[DFT (r2SCAN)] PdIn3Zn4 (space group No. 123): density = 7.976 g/cm3, average nearest-neighbor distance = 2.857 Å, unit-cell edge length a = 3.179 Å, c lattice constant = 14.68 Å, average distance from the In site to its first coordination shell = 3.119 Å
[SevenNet-l3i5 (machine-learned potential)] MgAu2AgAl2 (space group No. 164): elastic stiffness coefficient c44 = 10.85 GPa, Poisson's ratio (Voigt–Reuss–Hill average) = 0.422, isotropic aggregate V_P = 3.557 km s⁻¹, v_t (polycrystal) = 1.305 km s⁻¹, θ_D from the mean sound velocity = 170.7 K
[DFT (r2SCAN)] LaIr2SiAs (space group No. 107): density = 11.54 g/cm3, average nearest-neighbor distance = 2.570 Å, unit-cell edge length a = 4.137 Å, c lattice constant = 10.53 Å, mean bond length between the Ir site and its 4 nearest neighbours = 2.464 Å
[DFT (LDA)] Sc3GaO (space group Pm-3m): N(E) within ~0.2 eV of E_F = 0.600 states/eV per atom